tetragonal ZrNbGe (I4/mmm) by DFT-PBEsol → bulk elastic modulus 157 GPa